Simulation summary

According to HISS, CuAuBiSn2 [P3m1] has a DOS near E_F (about ±0.2 eV) of 0.355 states/eV per atom.

According to PBEsol, Sr2SnTe3 [P-3m1] has a hole effective mass m_h* harmonically averaged over directions of 0.456 m_0, a G_VRH of 22.29 GPa, a Hill-averaged Young's modulus of 56.08 GPa, an elastic constant C11 of 65.73 GPa and an elastic constant C12 of 18.53 GPa.

According to EAM (force field), TiCu3Al [Cmcm] has a V/N of 14.1 A^3/atom.

According to MACE-MPA-0 (machine-learned potential), Zn3PbTe4 [P-43m, cubic] (lattice fixed to that of Cd3PbTe4) has a G_VRH of 5.64 GPa, a Hill-averaged Young's modulus of 15.55 GPa, an elastic constant C11 of 32.02 GPa, an elastic constant C12 of 16.03 GPa, an elastic constant C44 of 4.45 GPa and a Voigt-Reuss-Hill Poisson ratio ν_VRH of 0.379.